DFT (LDA) run on Sn3GeSSe7 in Pm, sheet, 2 layers (remark: doubtful) finished: conduction-band effective mass = 0.30 m_e
MS2 run on CuPt-ordered AlGaAs2 (11-20) surface, 8.0 Å thick film finished: electron affinity = 4.16 eV
DFT-PBE run on sodium silver chloride (NaAgCl2) in No. 123, substitutional selenium on the chlorine site (next to 4 Ag and 2 Na), 1 out of 16 (remark: doubtful: it includes the strain energy of another functional's geometry) finished: substitution energy E_sub = 1.73 eV
DFT-PBEsol run on diamond cubic Si in Fd-3m, (311) surface, 9.8 Å film, hydrogen-capped finished: electron affinity = 3.77 eV
DFT (LDA) run on Pd-Pb compound PdPb2 in No. 140 finished: E_form = -0.20 eV/atom
PBE+D3(BJ) run on indium gallium selenide (In3GaSe4) in No. 156, substitutional antimony on the selenium site (site 2 of 4), 1 out of 16 finished: calculated energy gap between occupied and unoccupied states = 0.000 eV
PBE+D3(BJ) run on WSSe in No. 164, neutral vacant sulfur site, (0001) biaxial strain ε = +1.5% (indexed on the ordered crystal's axes), 24 atoms per cell finished: mean outward displacement of first-shell atoms from the defect site = -0.044 Å, largest displacement of a host atom = 0.049 Å
DFT (LDA) run on nickel monoaluminide (NiAl) in No. 166, (11-20) facet, 6.8 Å thick film finished: calculated band gap = 0.00 eV [lab value: bulk NiAl (CsCl structure, Pm-3m): band gap = 0 eV (metallic, no gap)]
MS2 run on PbZnSSe in P3m1, (11-20) surface, 7.9 Å film (remark: doubtful: the cells may differ in a second way, such as a distortion that only some of them made, so their differences needn't come from the stated change) finished: valence band maximum below the vacuum level = 5.48 eV
DFT (r2SCAN) run on strontium zirconium hafnium oxide (Sr3ZrHf2O9) in No. 65 (remark: doubtful) finished: mh* (harmonic average over directions) = 1.248 m_e
DFT-PBE run on Ga4Sb3P in P-43m finished: calculated band gap = 0.00 eV
HSE06@PBE run on SnGeS2 in No. 26, ultrathin sheet, number of layers: 2 finished: calculated band gap = 1.45 eV